Calculated properties

| Crystal | System | Functional | Remark | Bader charge on Sc [e] | sum of the Bader charges of the ligands [e] | Displacement of the Sc atom away from the surface [angstrom] | Minimum Sc-surface bond length [angstrom] | Remaining back-bond count of the Sc atom to the surface |
|---|---|---|---|---|---|---|---|---|
| ScF3(100) (5-fold-coordinated site) | top Sc atom (originally bonded to 5 F) carrying 2 acnac (the surface has 2 F fewer; acnac = 4-iminopent-2-en-2-olate), 1.62 nm^2 surface supercell | r²SCAN+rVV10 | a state may be metastable; includes a rearrangement of the surface | 2.24 | -1.25 | 0.10 | 1.98 | 4 |